Computed values

When In4BP3Sb2 in R3m is calculated with PET-MAD-S 1.6 (machine-learned potential), the volume per atom is 26.3 Å3/atom.